First-principles data

SrCuGe (P-6m2), (11-20) surface, 12.5 Å film by HSE → calculated band gap 0.00 eV
Cr4GeC2As (P-6m2, hexagonal), (11-20) surface plane, film thickness 7.3 Å by PBEsol+DMFT → calculated band gap 0.00 eV
Sc3Au2Cu (P4/mmm, tetragonal), (110) surface plane, film thickness 7.0 Å by BLYP (remark: doubtful: it includes the strain energy of another functional's geometry) → surface energy 1.04 J/m²
KCrS2 (R3m), Sn substituting for Cr, 1 in 7 by r²SCAN → net spin moment of the cell 17 μB, largest spin moment on one atom 2.925 μB
Rh3Ga2S2 (R-3m) by rev-vdW-DF2 → density of states within about 0.4 eV of the Fermi level 0.439 states/eV per atom
Zr2CoSi (Pmc21, orthorhombic), neutral vacancy on the zirconium sublattice (V_Zr) (next to 4 Co and 3 Si), pure-element reservoirs, 32-atom supercell by r²SCAN → defect formation energy 4.17 eV
La2PdCu3Ge4 (P-4m2), neutral Ge-on-Cu antisite (5-fold site), 30-atom cell by r²SCAN → mean outward shift of the defect site's first shell of neighbours 0.117 Å, largest shift of a host atom 0.202 Å
Cu2HgSiSe2Te2 (Fmm2, orthorhombic), (110) surface plane, film thickness 5.9 Å by HSE (remark: doubtful: this k-mesh is coarse for a metal) → ionization potential 5.71 eV
Ti3Sn (I4/mmm, tetragonal), magnesium dopant on a titanium site (Mg_Ti) (site 1 of 2), 1/27 substitution by PET-OMat-S (machine-learned potential) → substitution energy 0.49 eV
Mg3Pt3Zn2 (P63/mcm, hexagonal), aluminum dopant on a zinc site (Al_Zn), 1/8 substitution by GAM (remark: doubtful) → substitution energy -0.45 eV
Hf4ZnInC2 (P-6m2, hexagonal), (11-20) surface plane, film thickness 8.2 Å by r²SCAN → work function 3.26 eV
Bi2InO4F (C2/m, monoclinic), (010) surface plane, film thickness 6.8 Å by HSE → calculated band gap 3.34 eV